Simulation summary

Q: What does r²SCAN give for TiMnCu4Ga2 (space group P4/mmm)?
A: The compression modulus is 139 GPa.

Task: estimate the r²SCAN result for Mn3Ru4Al (space group Pmmm).
Answer: imaginary dielectric function ε2 (interband only) at 0.5 eV 66, imaginary dielectric function ε2 (interband only) at 0.75 eV 74, imaginary dielectric function ε2 (interband only) at 1 eV 54, imaginary dielectric function ε2 (interband only) at 1.25 eV 40, imaginary dielectric function ε2 (interband only) at 1.5 eV 32 and imaginary dielectric function ε2 (interband only) at 2 eV 25

Task: estimate the r2SCAN+rVV10 shifted to the HSE06 gap result for Tl3CsBr8 (space group P-3m1, #164).
Answer: refractive index extrapolated to infinite wavelength 1.86, ion-clamped dielectric constant 3.46, real refractive index (589 nm) 2.04, zero-frequency electronic birefringence Δn(0) 0.063, birefringence value (Δn) at λ = 589 nm 0.100 and direct absorption edge (α = 1 μm⁻¹) 2.45 eV

Task: estimate the r²SCAN result for Zn5AgPd (space group Imma, #74).
Answer: ρ × λ (worst axis) 16.6 ×10⁻¹⁶ Ω m²

Task: estimate the r²SCAN result for Zr2IrCu (space group Pmc21).
Answer: elastic shear modulus 45.6 GPa, Young's modulus 125 GPa, Poisson coefficient 0.37, ρ_calc 10 g cm⁻³, bulk modulus B 152 GPa and universal anisotropy index A^U 1.1

Task: estimate the r²SCAN result for Pt3HfLa2Ge4 (space group P-4m2, #115).
Answer: real part of the relative permittivity at 633 nm 1.5 and imaginary part of the dielectric function at 633 nm 20

Task: estimate the r2SCAN+rVV10 result for PaLiKTe3 (space group Cmcm, #63).
Answer: electron effective mass along a 2.6 m₀, electron effective mass along b 12 m₀ and electron mass parallel to the c-axis 23 m₀

Q: What does r²SCAN give for AuNi2Te3 (space group P-3m1, #164)?
A: The real part of the relative permittivity at 633 nm is -7.1 and the imaginary part of the dielectric function at 633 nm is 25.

Task: estimate the r²SCAN result for Al2W3V3 (space group R32, #155).
Answer: magnetization M 0.11 μ_B/atom

Q: What does r2SCAN+U+rVV10 give for MnKICl2 (space group P21/m, #11)?
A: The energy above the convex hull is 62 meV per atom, the ρ_calc is 3.05 g cm⁻³ and the formation energy E_f calculated with spin–orbit coupling (SOC) is -1.607 eV per atom.

Task: estimate the r²SCAN result for Ir3Rh2Co2 (space group C2/m, #12).
Answer: average Bader volume of Co 9.8 Å3, average Bader volume of Rh 13.5 Å3 and average Bader volume of Ir 15.3 Å3

Q: What does r2SCAN+rVV10 give for RuZn2Cl8 (space group P-1, #2)?
A: The mdh* is 6.9 m₀, the effective density of states in the valence band at room temperature is 4.6e+20 cm⁻³ and the VB1–VB2 splitting in the spin channel of the VBM is 0.38 eV.

Q: What does r²SCAN give for Ga2NiMg8 (space group C2/m, #12)?
A: The unsigned quadrupole coupling constant (QCC) of Ga is 11.9 MHz and the position of the highest-frequency peak in the gallium NQR spectrum is 6.52 MHz.

Task: estimate the r2SCAN + spin-orbit coupling result for pyrochlore lanthanum cerate.
Answer: VB spin splitting 0.00 meV, valence-band spin-splitting coefficient α 0.00 eV Å, conduction-band spin splitting 0.00 meV and linear spin-splitting coefficient of the conduction band 0.00 eV Å

Q: What does r²SCAN give for La2Rh4GaGe3 (space group P-4m2)?
A: The atomic volume is 18.6 A^3/atom.

Task: estimate the r2SCAN+rVV10 result for CoTmCsS3 (space group Cmcm, #63).
Answer: compression modulus 36 GPa